First-principles data

orthorhombic ordered Sn0.6Ge0.4 (Imm2), P = 0.5 GPa by PET-OMat-S (machine-learned potential) (remark: without LO-TO splitting) => highest optical phonon frequency at Γ 222 cm⁻¹
triclinic ordered ScTe0.5Se1.5 (P1), -4.5% (010) biaxial strain by PET-OMat-S (machine-learned potential) => average volume per atom 25.2 A^3/atom
BaAgBi (P-6m2) by HSE06 => theoretical band gap 0.00 eV
zinc-blende ZnSe (F-43m), -3% uniaxial strain along [001] by evGW0@PBEsol => theoretical band gap 2.45 eV [experiment: unstrained ZnSe (cubic, F-43m): band gap 2.8 eV]
hexagonal CuSc4C2S (P-6m2) by r2SCAN => average volume per atom 15.6 A^3/atom
orthorhombic Ga3InAs2Sb2 (Pmm2) by LDA+SOC => formation energy -0.16 eV per atom
trigonal TiZrS2Se2 (P-3m1), P = 6 GPa by rVV10 => density of states within about 0.2 eV of the Fermi energy 0.224 states/eV per atom
orthorhombic La6InPb3 (Pmm2) by vdW-DF-cx => average volume per atom 33.0 A^3/atom
hexagonal Zr3Ti3Ge2As (P-62m) by PBEsol => density of states within about 0.2 eV of the Fermi energy 0.377 states/eV per atom
tetragonal YCo2BSi (I4mm) by r2SCAN => density of states within about 0.2 eV of the Fermi energy 0.408 states/eV per atom, Drude plasma energy ħω_p averaged over directions 4.681 eV, Drude plasma frequency for light polarized in the basal plane 3.804 eV, ωp ∥ c 6.067 eV, (ρλ)_avg over directions 12.18 10⁻¹⁶ Ω m², ρ0λ within the basal plane 18.00 10⁻¹⁶ Ω m²
orthorhombic Ta3Sn (Cmcm) by r²SCAN+SOC => density of states within about 0.2 eV of the Fermi energy 0.747 states/eV per atom
tetragonal NaBO2 (I-42d) by r2SCAN => formation energy -2.36 eV per atom [experiment: NaBO2 (R-3c): formation enthalpy -977 kJ/mol, or -2.531 eV/atom (298 K)]